Calculations on the band of the antisymmetric C-H stretch of CH3 bonded to Si (6 modes per cell) at the reacting site after the step Hf-O-H* + SiMe3(NMe2) → Hf-O-SiMe3* + HNMe2 (earlier: HfCl4 binds at O-H and loses Cl as HCl, then H2O replaces the grafted group's Cl with OH, releasing HCl (three times)) on α-cristobalite SiO2(101) slab bearing 4.9 single silanols (≡Si-OH) per square nanometer of surface (1.6 nm² cell) with rev-vdW-DF2 (remark: such values missed their lab check in r2SCAN+rVV10; another conformer than in r2SCAN+rVV10; the product may have lower forms) yield an intensity-weighted band centre (harmonic) of 3010 cm^-1.